Q: What does GGA-PBEsol give for MnNiN [P21212] (2 + 2 superlattice)?
A: The mean distance from Ni to its 3 nearest neighbours is 1.930 Å.